First-principles data

hybrid DFT (HSE06) run on Sc4SnGeN (Cmcm) (remark: doubtful: it includes the strain energy of another functional's geometry) finished: excess enthalpy over a mechanical mixture of I4/mmm Sc4Sn2N and I4/mmm Sc4Ge2N = 17.47 meV/atom